First-principles data

SCAN gives the (100) surface of LiBeAs (P4/nmm) (7.5 Å film) an electron affinity (EA) of 2.69 eV.
PBE gives the (100) surface of LaAlO3 (I4/mcm) (5.4 Å film) an electron affinity (EA) of 2.09 eV.
PBE+D3(BJ) predicts that a sheet of MgAl2H8 (P-3m1) (3 layers) has an electron affinity (EA) of 3.22 eV.
PBE predicts that the (11-20) surface plane of ordered Sc0.5Al0.5N (No. 156) (6.7 Å thick layer) has an electron affinity (EA) of 2.17 eV.
revTPSS predicts that the (11-20) surface plane of ordered Li2S0.5Se0.5 (No. 166) (6.2 Å thick layer) has an electron affinity (EA) of 2.04 eV.
PBE predicts that the (010) surface plane of ordered Ga0.5Al0.5As (No. 8) (10.1 Å thick layer) has an electron affinity (EA) of 4.36 eV.
PBEsol+D3 gives a neutral tellurium vacancy (V(Te)) (next to 3 Al) in a sheet of Al3Ga2InTe6 (36-atom supercell) (remark: doubtful) an electron affinity (EA) of 4.43 eV.
PBEsol predicts that the (11-20) surface of YZnPO (R-3m) (5.8 Å film) has an electron affinity (EA) of 3.13 eV.
LDA predicts that the (11-20) surface of AlGaP2 (P3m1) (3.9 Å film) has an electron affinity (EA) of 4.06 eV.
HSE06@PBE predicts that a sheet of GaIn2Al3Te2Se4 (remark: doubtful) has an electron affinity (EA) of 3.61 eV.
LDA gives the (010) surface plane of ordered Ga0.25Al0.75As (No. 8) (4.0 Å thick layer) an electron affinity (EA) of 3.98 eV.
PBE gives the (110) surface plane of AgBa2Sb (No. 225) (8.9 Å thick layer) an electron affinity (EA) of 2.75 eV.